DFT results

Al4PtRu3 in R-3m, #166, under biaxial strain of -1.5% in the (0001) plane
functional: PET-OMat-S (machine-learned potential)
strain energy: 7.700 meV atom⁻¹
average in-plane normal stress (+ tensile, − compressive): -6.107 GPa